Computed values

Crystal & Symmetry & Case & Theory & Remark & Result \\
\hline
Mg$_2$PbZnTe$_4$ & Cm & - & evGW@r2SCAN & - & calculated band gap 1.84 eV \\
Ag2HgSnS2Se2 & Fmm2 & - & r²SCAN & - & lattice constant a 8.237 Å; lattice constant b 8.466 Å; lattice constant c 12.11 Å; density 5.953 g/cm³; mean distance to the nearest neighbour 2.511 Å \\
Ta$_2$Mo$_8$AlNi & P$\bar{1}$ & - & GGA-PBEsol & - & lowest optical phonon at the zone centre (negative if imaginary) 100.6 cm⁻¹ \\
LaCrCl$_2$F$_4$ & I4/mmm & opposite spins on successive (001) layers & PBE0 & doubtful: it includes the strain energy of another functional's geometry & energy relative to the ferromagnetic start -1.23 meV per Cr atom \\
Rh$_2$CoGe & I4/mmm & same cell size and shape as Rh$_2$CoPb & vdW-DF2 & - & net magnetic moment 0.57 μB per atom \\
C$_8$H$_8$O$_2$Se$_2$ & P$\bar{1}$ & same cell size and shape as C$_8$H$_8$O$_2$S$_2$ & HSE06+D3 & - & calculated smallest direct gap 1.874 eV \\
VCd3 & Pm-3m & - & LDA & - & net magnetic moment 0.38 μB per atom \\
Cs2CuH4 & I4/mmm & - & LDA & - & calculated band gap 0.00 eV \\